Computed values

| Compound | Symmetry | Theory | Bulk modulus [GPa] | lab value |
|---|---|---|---|---|
| rock-salt SnTe | - | r2SCAN+rVV10 | 47 | bulk modulus = 45.7 GPa (cubic, single crystal, 80 K, from single-crystal elastic constants) |
| Te | C2/m | r2SCAN+rVV10 | 45 | Te (P3121): bulk modulus = 23 GPa (298 K, isothermal) |
| TiP2O6F2 | P-3m1 | r2SCAN+rVV10 | 23 | - |
| YZnGa intermetallic | P6_3/mmc | r²SCAN | 77 | - |